Simulation summary

formula  symmetry  method  result
YPdPt4  F-43m  DFT (r2SCAN)  C11 282 GPa; C12 151 GPa; C44 91.9 GPa
AgPd4O8  R-3m  DFT (r2SCAN)  formation energy from the elements -0.4 eV/atom